Computed values

Compound  Case  Theory  Remark  Result
fluorinated bixbyite Y2O3(111) slab with 9.3 F atoms per nm² of surface  surface Y atom (bonded to 3 O and 3 F; 1.0 Å below the surface's top heavy atom; one of 2 alike)  r2SCAN ΔSCF on r2SCAN+rVV10 geometries  its lab check passed, but had no case like this; one of several forms of this termination; less sure for a transition metal in a compound  core-level Y 3d5/2 binding-energy shift (relative to the substrate's own line) 1.65 eV; initial-state part of the Y 3d5/2 shift (relative to the substrate's own line) 1.38 eV; final-state (screening) part of the Y 3d5/2 shift (relative to the substrate's own line) 0.27 eV
α-cristobalite SiO2(101) with 4.9 single silanols per nm²  Y atom (bonded to 15 C, and to O of the surface) of intact adsorbed YCp3, coverage 0.61 per nm²  PBEsol ΔSCF on r2SCAN+rVV10 geometries  not checked against measurements; less sure for a transition metal in a compound  core-level Y 3d5/2 binding-energy shift (relative to Y bonded to 15 C in gaseous YCp3) -0.58 eV